{"formula": "V₃W₃Mo₂ intermetallic", "sg": "Immm", "case": "(100) surface plane, t_film = 6.1 Å", "xc": "r2SCAN+rVV10+SOC", "vacuum work function [eV]": 4.14}